{"formula": "clean platinum (111) surface", "case": "reaction MoO2Cl2 → MoO2Cl* + Cl* at a full inhibitor layer of 3-hexyne (bound by hexyne → C6H9* + ½ H2; 3.0 per nm²), 1.67 nm² cell, gas at 10 Pa", "xc": "transition-state theory on optB88-vdW//r²SCAN+rVV10", "remark": "not checked against measurements; an unconfirmed saddle; with estimated vibrations", "Arrhenius activation energy of the reaction from the adsorbed state (400 °C) [eV]": 2.30, "log10 of the rate constant of the reaction from the adsorbed state in s⁻¹ (400 °C)": -4.9, "log10 of the reverse rate constant in s⁻¹ (400 °C)": 10.4, "log10 of the forward rate per site in s⁻¹, ignoring the reverse reaction (400 °C)": -12.1}
{"formula": "cleavage of the Mg(NH2)–I bond in gas-phase MgI(NH2)", "xc": "ωB97M-V//ωB97X-D3(BJ)", "remark": "not checked against measurements", "bond dissociation energy at 0 K [eV]": 3.53}
{"formula": "the gas-phase dissociative ionization e⁻ + Cd(OH)2 → Cd(OH)⁺ + OH + 2 e⁻", "xc": "ωB97M-V//ωB97X-D3(BJ)", "remark": "not checked against measurements", "thermochemical threshold energy at 0 K [eV]": 11.79}
{"formula": "gaseous RuH2⁺", "case": "rearranged, cation of: ruthenium dihydride", "xc": "ωB97M-V//ωB97X-D3(BJ)", "ground-state spin multiplicity": 4}
{"formula": "gas-phase dissociative ionization e⁻ + MoCp2(OH)2 → MoCp2(OH)⁺ + OH + 2 e⁻", "xc": "r²SCAN-D4//ωB97X-D3(BJ)", "remark": "not checked against measurements", "thermochemical threshold energy at 0 K [eV]": 8.65}
{"formula": "TiN", "sg": "Fm-3m, no. 225", "case": "in tension along [211], other stresses relaxed", "xc": "r2SCAN", "strain energy (at 15% tensile strain) [meV/atom]": 228.8, "strain energy (at 17.5% tensile strain) [meV/atom]": 286.7, "strain energy (at 20% tensile strain) [meV/atom]": 342.4}
{"formula": "α-cristobalite SiO2(101) with 4.9 single silanols per nm²", "case": "S atom (in CH3O3S; bonded to 3 O and C) of the adsorbed product of the step OH* + MeSO3H → O3SMe* + H2O, coverage 0.61 per nm²", "xc": "PBEsol ΔSCF on r²SCAN+rVV10 geometries", "remark": "not checked against measurements; the product may have lower forms", "core-level S 2p3/2 binding-energy shift (relative to S bonded to 3 O and C in gaseous MeSO3H) [eV]": -0.09}
{"formula": "single gas-phase pair of neutral Si atoms", "case": "lowest electronic state found, relative to the separate atoms", "xc": "scalar-relativistic r²SCAN", "remark": "not checked against measurements", "interaction energy (0.125 Å apart) [eV]": 10027.4, "interaction energy (0.15 Å apart) [eV]": 7376.4, "interaction energy (0.2 Å apart) [eV]": 4319.2, "interaction energy (0.25 Å apart) [eV]": 2714.4, "interaction energy (0.3 Å apart) [eV]": 1813.9, "interaction energy (0.35 Å apart) [eV]": 1282.9}
{"formula": "α-Al2O3", "case": "carbon substitutional on aluminum, charge +3, spin 1, about C1 symmetry, nucleus: C with 3 O at 1.29 to 1.30 Å, part of the defect, 2.84 Å from the atom with the most spin", "xc": "r²SCAN on HSE06 geometries", "net spin on the atom (in its Voronoi cell) [electrons]": 0.001}
{"formula": "bare W(110)", "case": "ordered monolayer of the amine C12H27N (R-NH2 → RNH2*, R = dodecyl), 4.04 molecules per nm², 2 per cell", "xc": "rev-vdW-DF2", "remark": "this kind of calculation missed its lab check", "monolayer thickness (from the uncoated surface's top atom to the molecules', not counting H) [Å]": 12.7}
{"formula": "β-Si3N4", "case": "complex of an oxygen substitutional on nitrogen and a missing nitrogen atom, charge -1, spin 1/2, on the N site with 3 Si at a mean 1.73 Å and the N site with 3 Si at a mean 1.74 Å, about Cs symmetry, nucleus: Si with 2 N at 1.90 to 1.91 Å and 2 Si at 2.33 Å, with the most spin", "xc": "DD-PBE0 on HSE06 geometries", "net spin on the atom (in its Voronoi cell) [electrons]": 0.604}
{"formula": "a rearranged form of fluorinated monoclinic ZrO2(-111), with F, after adsorbing 4.5 HF per nm²", "case": "1.33 nm² cell", "xc": "r²SCAN+rVV10", "remark": "a rebuilt layer, which a real surface needn't reach; from a provisional projection", "mean ICOHP of the intact back bonds to Zr before the modification (surface O bonded to 1 H of the added atoms) [eV]": -4.64, "mean ICOHP of the intact back bonds to Zr after the modification (surface O bonded to 1 H of the added atoms) [eV]": -4.26}
{"formula": "Ruddlesden-Popper phase Ca3Zr2O7", "case": "stress-free", "xc": "HSE06 on r²SCAN+rVV10 geometries", "remark": "not checked against measurements", "energy relative to 2 perovskite CaZrO3 + 1 rock-salt CaO [meV per formula unit]": 177.1}
{"formula": "clean copper (111) surface", "case": "reaction Zr(NMe2)4 → Zr(NMe2)3* + NMe2* (Zr(NMe2)4 = tetrakis(dimethylamido)zirconium) at a full inhibitor layer of butanethiol (bound by BuSH → C4H9S* + ½ H2; 6.1 per nm²), less one molecule per cell,, 1.48 nm² cell, gas at 10 Pa", "xc": "transition-state theory on r²SCAN+rVV10", "remark": "not checked against measurements; a higher saddle may lie on the way; a surface atom is drawn up, over an unknown barrier; an unconfirmed saddle; with estimated vibrations", "log10 of the prefactor of the reaction from the adsorbed state in s⁻¹ (250 °C)": 9.2, "log10 of the rate constant of the reaction from the adsorbed state in s⁻¹ (250 °C)": -26.8}
{"formula": "KIn4", "sg": "I4/mmm, no. 139", "case": "r2SCAN structure", "xc": "PBEsol + Boltzmann transport with a constant relaxation time", "remark": "the same calculation in r2SCAN missed its lab check on Hall coefficients for a constant mean free path; the mean Hall coefficient's sign depends on the scattering that is assumed; so anisotropic that a polycrystal's value can lie far from the mean", "ordinary weak-field Hall coefficient at 295 K (negative if electron-like) (field along a) [×10⁻¹⁰ m³/C]": -0.814, "ordinary weak-field Hall coefficient at 295 K (negative if electron-like) (field along c) [×10⁻¹⁰ m³/C]": 1.11, "ordinary weak-field Hall coefficient at 295 K (negative if electron-like) (averaged over directions) [×10⁻¹⁰ m³/C]": -0.173}
{"formula": "amorphous HfO2 surface with an OH density of 6.7 nm⁻²", "case": "reaction O-H* + HfCp(NMe2)3 → O-Hf(C5H5)(NMe2)2* + HNMe2 (HfCp(NMe2)3 = (cyclopentadienyl)tris(dimethylamido)hafnium) at a full inhibitor layer of butanethiol (bound by BuSH + OH* → C4H9S* + H2O; 3.3 per nm²), less one molecule per cell,, 1.19 nm² cell, gas at 10 Pa", "xc": "transition-state theory on optB88-vdW//r²SCAN+rVV10", "remark": "not checked against measurements; an unconfirmed saddle; one patch of a glass that a learned potential made; the separated products may be too high; with estimated vibrations", "log10 of the net rate per site in s⁻¹, ignoring competing reactions (150 °C)": 4.1, "log10 of the net rate per site in s⁻¹, ignoring competing reactions (250 °C)": 3.5, "log10 of the net rate per site in s⁻¹, ignoring competing reactions (350 °C)": 1.9}